Calculated properties

hexagonal HfSTe (P-6m2), Sb(S) defect, 1 in every 8 substituted; LDA (remark: doubtful: it includes the strain energy of another functional's geometry); substitutional energy 2.24 eV
rhombohedral ordered Si0.5Ge0.5 (R3m), Bi(Ge) defect (site 3 of 5), 1 in every 20 substituted; r2SCAN (remark: doubtful: it includes the strain energy of another functional's geometry); substitutional energy 1.85 eV
orthorhombic TaMo2ReS8 (Pmm2), Br(S) defect (next to 1 Mo and 2 Ta), 1 in every 16 substituted; rev-vdW-DF2; substitutional energy 0.19 eV
rhombohedral NiCoSi4 (R-3m), Cu(Ni) defect, 1 in every 4 substituted; PBE; substitutional energy 1.69 eV